Computed values

Task: estimate the HSE06 on r2SCAN geometries result for a Zn atom (bonded to 4 O; 3.31 Å from the defect) at an O vacancy holding one H (charge -1; as H on metal; the missing O was bonded to 1 In, 1 Ga and 2 Zn; nearest metals Zn at 1.6 Å, Zn at 1.9 Å, Ga at 2.2 Å, In at 2.6 Å and Ga at 3.0 Å) in amorphous InGaZnO4 (cooled at 3 K/ps) (remark: such values missed their lab check; a learned potential made the glass; metals trap two of the electrons, and in HSE06 such forms are almost never as stable as charge +1; the sign means little, as η is near 1).
Answer: ⁶⁷Zn quadrupolar coupling constant C_Q 25.7 MHz

Q: What does r2SCAN + harmonic transition-state theory give for V_O near the a-Al₂O₃/a-InGaZnO₄ interface (1.4 Å into the amorphous Al2O3 from interface 2, total charge +2, reaction: H in the O vacancy + H on a nearby anion → the vacancy + H2) (remark: one path at one site in one model; the start differs between HSE06 and r2SCAN; only H's modes are counted, with one too many at the saddle; no tunnelling; not checked against measurements)?
A: The hydrogen/deuterium rate ratio of the forward reaction at 125 °C is 1.7 and the hydrogen/deuterium rate ratio of the forward reaction at 400 °C is 1.2.

Q: What does r2SCAN on HSE06 geometries give for the B_Si–C_O center in α-quartz SiO₂ (space group P3₂21) (charge -1, spin 1, about C1 symmetry, nucleus: B with 3 O at 1.47 Å and 1 C at 1.59 Å, part of the defect, 1.59 Å from the atom with the most spin)?
A: The nuclear quadrupole coupling constant of ¹¹B is -1.13 MHz and the site spin magnetisation (Voronoi-cell integration) is -0.004 electrons.

Task: estimate the r²SCAN result for O at the Σ3(111)[11̄0] coherent twin boundary in fcc Rh (areal solute density 1.33 atoms/nm²) (remark: this method missed its lab check; the solute's site lies off the boundary plane).
Answer: impurity segregation energy at its preferred segregation site, relative to its preferred site in bulk rhodium (negative if bound) -0.04 eV

Task: estimate the HSE06 on r2SCAN geometries result for a Ga atom (bonded to 4 O and 1 H; to 4 O without the defect; 2.15 Å from the defect) at interstitial H (charge -1; as H on metal; nearest metals In at 1.8 Å, Ga at 2.1 Å, Ga at 3.1 Å, Ga at 3.4 Å and Ga at 3.7 Å) in amorphous In-Ga oxide (In:Ga = 1:2) (remark: such values missed their lab check; a learned potential made the glass; usually not the lowest form at this charge).
Answer: ⁷¹Ga C_Q 18.4 MHz

Q: What does HSE give for wurtzite AlN with Si on 4.17% of the cation sites and C on 4.17% of the anion sites (stress-free, one quasi-random Al46Si2C2N46 cell) (remark: the same calculation in r2SCAN+rVV10 missed its lab check)?
A: The ordinary component of the high-frequency dielectric tensor, E ⊥ c is 4.22 and the ε∞ (E ∥ c) is 4.41.

Task: estimate the PBEsol on HSE06 geometries result for Tiᵢ in wurtzite GaN (charge +1, spin 3/2, about C3v symmetry, nucleus: N with 4 Ga at 1.92 to 2.05 Å and 1 Ti at 2.18 Å, 2.18 Å from the atom with the most spin, mean of 3 alike) (remark: the ground state is unsure).
Answer: isotropic hyperfine parameter A_iso of ¹⁴N 4.73 MHz, dipolar hyperfine coupling T of ¹⁴N (A∥ = A_iso + 2T) -0.83 MHz, ¹⁴N NQCC 0.27 MHz and site spin magnetisation (Voronoi-cell integration) 0.128 electrons

Q: What does DD-PBE0 on r2SCAN geometries give for one Mg interstitial in hydrogenated amorphous silicon carbide, a-SiC:H, at 42% H (for q = 0, averaged over cells with only the lowest-energy site of each counted) (remark: not checked against measurements; the glass is a bond-switching model)?
A: The solution energy (atomic Mg reference) is -0.41 eV.

Task: estimate the GGA-PBEsol result for wurtzite GaN with Be on 4.17% of the cation sites and Sn on 4.17% of the cation sites (stress-free, one quasi-random Ga44Be2Sn2N48 cell, single domain) (remark: the same calculation in r2SCAN+rVV10 missed its lab check).
Answer: 33 component of the piezoelectric strain tensor d 2.8 pm/V, 31 component of the piezoelectric strain tensor d -1.5 pm/V, 15 component of the piezoelectric strain tensor d -3.2 pm/V and effective piezoelectric coefficient d33,f of a clamped film along c 2.03 pm/V

Q: What does HSE06//r2SCAN+rVV10 give for the reaction F(g) → F(surface) on F-covered AlN(101̄0) at a coverage of 6.5 F atoms/nm², starting from the clean surface (A = 0.93 nm² per surface cell) (remark: not checked against measurements; a rebuilt layer, which a real surface needn't reach)?
A: The average reaction energy from zero to this coverage is -5.03 eV.

Task: estimate the LDA result for Gd-doped layered hexagonal GaN (8.33% of cation sites, layers held flat) (in-plane lattice fixed to that of wurtzite (0001) at +2% biaxial strain, one Ga₄₄Gd₄N₄₈ special quasirandom structure) (remark: not checked against measurements).
Answer: ΔE relative to the wurtzite film 417.5 meV per formula unit

Task: estimate the HSE06 on r2SCAN geometries result for an O atom (neighbours Ga at 1.83 Å (which has 2 O), Ga at 1.86 Å (4 O), Ga at 1.93 Å (5 O); 2.95 Å from the defect) at an O vacancy holding one H (charge 0; as H on metal; the missing O was bonded to 2 Ga and 1 Zn; nearest metals Ga at 1.6 Å, Ga at 1.9 Å, Zn at 2.5 Å, Zn at 3.0 Å and Zn at 3.3 Å) in amorphous Ga-Zn-O with Ga:Zn = 1:1 (remark: not checked against measurements; a learned potential made the glass; this form is never the stable one in HSE06).
Answer: ¹⁷O a_iso -41.4 MHz, ¹⁷O HFC tensor principal value of least magnitude -27.6 MHz, ¹⁷O hyperfine principal value (intermediate in magnitude) -28.7 MHz and ¹⁷O hyperfine principal value (largest in magnitude) -67.9 MHz